DFT results

Formula  Symmetry  Case  Theory  Remark  Result
acetylacetone (enol) adsorbed on fluorinated α-Al2O3(1-102), with 8.2 terminal F and 8.2 bridging F per nm²  -  not dissociated, surface concentration 0.82E14 cm-2  RPBE-D3//r²SCAN+rVV10  not checked against measurements; the surface is metastable, as it has a lower form; a bond of the surface opens  adsorption energy E_ads (negative = exothermic) -2.16 eV
zinc-blende SiGe  F-43m  Sn on Ge's site next to a vacancy of Si, an ordered alloy, charge -1, spin 1/2, about Cs symmetry, nucleus: Si with 4 Ge at 2.39 to 2.40 Å, 7.14 Å from the atom with the most spin, mean of 2 alike  HSE06  sensitive to the k-mesh; the isotropic part lacks core polarization  isotropic HFCC of ²⁹Si -4.94 MHz; anisotropic part b of the silicon-29 hyperfine interaction (where A∥ = a + 2b) -1.75 MHz
the gas-phase ligand exchange ScBr3 + SiH2Cl2 → ScHBr2 + SiHBrCl2  -  -  transition-state theory with Eckart tunneling on ωB97M-V//ωB97X-D3(BJ)  not checked against measurements; in ωB97M-V at 300 °C it's limited by the products' separation, so only an upper bound  log10 of the per-collision reaction probability at 100 °C in the high-pressure limit -16.7; log10 of the per-collision reaction probability at 200 °C in the high-pressure limit -12.9; log10 of the per-collision reaction probability at 300 °C in the high-pressure limit -10.5; log10 of the per-collision reaction probability at 400 °C in the high-pressure limit -9.5
reaction Pt(MeCp)(CH3)2* → Pt(CH3)2* + (MeCp)* on Si-terminated PtSi(011) (axes b < a < c)  -  -  harmonic transition-state theory on RPBE//rev-vdW-DF2  a pose with a barely broken bond is lower  300 °C reverse rate constant per site at unit coverages, log10(k/s⁻¹) -0.9